{"compound": "amorphous InGaZnO₄ cooled from the melt at 270 K/ps", "system": "Ga atom (bonded to 4 O at 1.82 to 1.88 Å), quenched, defect-free, sample ID 8", "method": "HSE06 on r2SCAN geometries", "remark": "such values missed their lab check; a learned potential made the glass", "quadrupole coupling C_Q of ⁷¹Ga [MHz]": 14.5}